Sc₃Zr₂Co₂ [#12]
functional: r2SCAN
single-crystal elastic constant C44: 33.2 GPa
single-crystal elastic constant C55: 32.9 GPa
single-crystal elastic constant C66: 48.1 GPa
single-crystal elastic constant C15: -0.3 GPa
single-crystal elastic constant C25: 1.4 GPa
single-crystal elastic constant C35: -3.3 GPa

Nb₄CS₅ [#12]
functional: r2SCAN
single-crystal elastic constant C44: 64.4 GPa
single-crystal elastic constant C55: 48.2 GPa
single-crystal elastic constant C66: 58.7 GPa
single-crystal elastic constant C15: 8.7 GPa
single-crystal elastic constant C25: -11.3 GPa
single-crystal elastic constant C35: -18.7 GPa

Rb₄Hg₃F₁₀ [#139]
functional: r2SCAN
single-crystal elastic constant C11: 83.9 GPa
single-crystal elastic constant C12: 28.0 GPa
single-crystal elastic constant C13: 32.4 GPa
single-crystal elastic constant C33: 76.7 GPa
single-crystal elastic constant C44: 8.4 GPa
single-crystal elastic constant C66: 8.8 GPa

La11V4O26 [P-1]
functional: r²SCAN+U
single-crystal elastic constant C45: -2.0 GPa
single-crystal elastic constant C46: 1.2 GPa
single-crystal elastic constant C56: -9.6 GPa

Ta6MnRu [I4/mmm]
functional: r2SCAN
single-crystal elastic constant C11: 366 GPa
single-crystal elastic constant C12: 183 GPa
single-crystal elastic constant C13: 166 GPa
single-crystal elastic constant C33: 324 GPa
single-crystal elastic constant C44: 107 GPa
single-crystal elastic constant C66: 89.9 GPa

Zr₂MnNi₉ [#123]
functional: r2SCAN
single-crystal elastic constant C11: 271 GPa
single-crystal elastic constant C12: 136 GPa
single-crystal elastic constant C13: 143 GPa
single-crystal elastic constant C33: 261 GPa
single-crystal elastic constant C44: 111 GPa
single-crystal elastic constant C66: 106 GPa

potassium neodymium tetraphosphate [#4]
functional: r2SCAN
single-crystal elastic constant C44: 29.4 GPa
single-crystal elastic constant C55: 51.6 GPa
single-crystal elastic constant C66: 41.2 GPa
single-crystal elastic constant C15: -7.2 GPa
single-crystal elastic constant C25: -10.8 GPa
single-crystal elastic constant C35: 0.1 GPa

La₂Ag₃GaAl₄ [#115]
functional: r2SCAN
single-crystal elastic constant C11: 144 GPa
single-crystal elastic constant C12: 36.2 GPa
single-crystal elastic constant C13: 65.6 GPa
single-crystal elastic constant C33: 116 GPa
single-crystal elastic constant C44: 48.2 GPa
single-crystal elastic constant C66: 36.6 GPa

C₇H₃AgN₂O₆ [#14]
functional: r²SCAN+rVV10
single-crystal elastic constant C46: -3.4 GPa

BaFeN2 [Cmce]
functional: r2SCAN
single-crystal elastic constant C11: 180 GPa
single-crystal elastic constant C12: 45.6 GPa
single-crystal elastic constant C13: 44.0 GPa
single-crystal elastic constant C22: 129 GPa
single-crystal elastic constant C23: 67.8 GPa
single-crystal elastic constant C33: 177 GPa

SrMg₂Pd [#63]
functional: r2SCAN
single-crystal elastic constant C44: 18.8 GPa
single-crystal elastic constant C55: 20.0 GPa
single-crystal elastic constant C66: 24.6 GPa

C₁₂H₂₀N₂O₂ [#15]
functional: r²SCAN+rVV10
single-crystal elastic constant C46: -0.1 GPa

Ca2RuIr3Si4 [P-4m2]
functional: r2SCAN
single-crystal elastic constant C11: 234 GPa
single-crystal elastic constant C12: 121 GPa
single-crystal elastic constant C13: 129 GPa
single-crystal elastic constant C33: 215 GPa
single-crystal elastic constant C44: 49.3 GPa
single-crystal elastic constant C66: 70.6 GPa

Ba2YAlS5 [Cmc21]
functional: r²SCAN+rVV10
single-crystal elastic constant C11: 105 GPa
single-crystal elastic constant C12: 30.1 GPa
single-crystal elastic constant C13: 33.9 GPa
single-crystal elastic constant C22: 62.2 GPa
single-crystal elastic constant C23: 36.5 GPa
single-crystal elastic constant C33: 64.4 GPa

Y₄Cu₂S [#12]
functional: r2SCAN
single-crystal elastic constant C44: 26.5 GPa
single-crystal elastic constant C55: 30.3 GPa
single-crystal elastic constant C66: 44.7 GPa
single-crystal elastic constant C15: -3.1 GPa
single-crystal elastic constant C25: -1.3 GPa
single-crystal elastic constant C35: 8.8 GPa

Hf3TaN [Pm-3m]
functional: r2SCAN
single-crystal elastic constant C11: 281 GPa
single-crystal elastic constant C12: 123 GPa
single-crystal elastic constant C44: 122 GPa